| formula | space group | theory | calculated E_g [eV] |
|---|---|---|---|
| NaAgPbSe₂ | P2/c | DFT (LDA) | 0.77 |